* Ag<sub>2</sub>CuSbSe<sub>4</sub> (I-42m, no. 121): r2SCAN+rVV10 magnetization M 0.00 μB per atom
* CuIn<sub>3</sub>Sb<sub>2</sub>Te<sub>2</sub> (Fmm2, no. 42): r2SCANh magnetization M 0.00 μB per atom